Simulation summary

With DFT (PBEsol), we obtain for GeSiCSn (space group Pmm2, orthorhombic) (at a pressure of 20 GPa) a density of states within about 0.2 eV of the Fermi level of 0.218 states/eV per atom and a mean Fermi velocity of 9.220 10⁵ m/s. Calculations on PbVCSn (space group Pmm2, orthorhombic) with revPBE yield a volume of 24.1 Å³ per atom. Calculations on Ba2HfPbO6 (space group P4/mmm, tetragonal) (+3% isotropic strain within the (001) plane) with DFT-LDA yield a calculated smallest direct gap of 0.730 eV. Calculations on a sheet of PbTl2GeTe2 (uniaxial strain of +2.4% parallel to the shortest primitive vector, no Poisson relaxation) with DFT (PBEsol) (remark: doubtful) yield a density of states within about 0.2 eV of the Fermi level of 0.065 states/eV per atom. Calculations on Y2InP3 (space group P-6m2, hexagonal) with DFT (PBEsol) yield a calculated band gap of 0.00 eV. Calculations on InB2P3 (space group R3, rhombohedral) ((11-20) in-plane biaxial strain of +2%, no out-of-plane cell relaxation) with DFT (PBE) yield a hole mass (harmonic mean over directions) of 0.356 m_e, an energy relative to the unstrained cell of 7.860 meV/atom and a mean in-plane stress, positive in tension of 3.829 GPa. With r2SCAN+rVV10, we obtain for ZrCl4 (space group P2/c) (-1% uniaxial strain along [100]) (remark: doubtful) a hole mass (harmonic mean over directions) of 1.853 m_e. With PBE+U, we obtain for Fe3ZnMn4O12 (space group R-3, rhombohedral) a magnetic moment of 1.50 μB per atom. Calculations on orthorhombic PdS2 (space group Pbca) with rVV10 yield a density of states within about 0.4 eV of the Fermi level of 0.168 states/eV per atom, a shear modulus (Hill average) of 23.25 GPa, a Young's modulus (Hill average) of 60.03 GPa, a Poisson's ratio (Hill average) of 0.291, a longitudinal speed of sound in a polycrystal of 4.069 km/s and a transverse speed of sound in a polycrystal of 2.210 km/s. Calculations on tetragonal PbTiO3 (space group P4mm) with DFT-LDA (remark: doubtful) yield an electron effective mass of 0.76 electron masses. With DFT (PBE), we obtain for ordered Sn0.25Si0.75 (space group R3m, rhombohedral) a density of 3.514 g/cm³, a mean distance to the nearest neighbour of 2.430 Å, a lattice constant a of 4.071 Å, a lattice constant c of 20.05 Å and a mean distance from the Sn site to its 4 nearest neighbours of 2.567 Å. With HSE03, we obtain for ordered MgSi0.5Ge0.5O3 (space group Cm, monoclinic) a calculated smallest direct gap of 5.357 eV. Calculations on KLaHfSnO6 (space group P4mm, tetragonal) (+1.2% isotropic strain within the (001) plane) with DFT (PBEsol) yield an energy relative to the unstrained cell of 3.632 meV/atom and a mean in-plane stress, positive in tension of 3.786 GPa. With PET-OMAD-S (machine-learned potential), we obtain for CuPt-type In0.5Ga0.5As (-1% isotropic strain within the (0001) plane) a lowest optical phonon at the zone centre (negative if imaginary) of 41.08 cm⁻¹. With DFT (PBEsol), we obtain for Ti4Mo2CN (space group P-3m1, trigonal) a density of states within about 0.2 eV of the Fermi level of 0.910 states/eV per atom. Calculations on In3Sb3P4As2 (space group Cm, monoclinic) with PET-OMAD-S (machine-learned potential) (remark: without LO-TO splitting) yield a highest zone-center phonon of 311 cm⁻¹. Calculations on GST225 (Ge2Sb2Te5) (space group Cm, monoclinic) with DFT (PBEsol) yield a volume of 29.9 Å³ per atom. With TPSS, we obtain for Mg3S2Se (space group I4/mmm, tetragonal) a formation energy of -1.49 eV per atom. Calculations on ordered Sn0.5Ge0.5O (space group Cmc2_1, orthorhombic) with rev-vdW-DF2 yield a formation energy of -1.26 eV per atom. With r2SCAN+D3(BJ), we obtain for HgGaSSe (space group P-6m2) (remark: doubtful: the gap is so narrow that the bands may be inverted) a hole mass (harmonic mean over directions) of 0.684 m_e. With DFT (PBEsol), we obtain for In4Ga3PAs6 (space group R3m, rhombohedral) (under uniaxial strain of -1.5% in the [0001] direction) a volume of 25.8 Å³ per atom. Calculations on ordered Ga0.5In0.5Sb (space group Ima2, orthorhombic) with PBE+D3 yield a formation energy of -0.13 eV per atom. Calculations on Ru6PdNiSi4 (space group Pm, monoclinic) (-2.25% isotropic strain within the (001) plane) with DFT (PBE) yield a volume of 12.9 Å³ per atom. With r2SCAN meta-GGA, we obtain for ordered Hg0.5Zn0.5S (space group P6_3mc, hexagonal) (sheared by +4.5% between the [1-100] and [0001] axes) a calculated band gap of 0.80 eV.